KNaCdO2 in C2/m by MVS -> electron effective mass 0.35 electron masses
Lu3BiO3 in C2/m by hybrid DFT (HSE06) -> volume 17.8 Å³ per atom
ordered Ba0.5Sr0.5F in R-3m by PET-MAD-S 1.6 (machine-learned potential) -> volume 28.4 Å³ per atom
Pt3Te2 in R32 by DFT (PBEsol) -> formation energy -0.23 eV per atom
TaNb2Pt3Al6 in Cmmm by DFT (r2SCAN) -> formation energy -0.67 eV per atom
Ca4PbTe5 in I4/mmm, shear strain of +1.8% between the [100] and [001] directions by DFT (r2SCAN) (remark: without LO-TO splitting) -> highest zone-center phonon 187 cm⁻¹
La2FeCoO6 in R-3 by DFT (r2SCAN) -> volume 11.5 Å³ per atom
YFe2P2 in I4/mmm by HSE12s -> lowest optical phonon at the zone centre (negative if imaginary) 179.3 cm⁻¹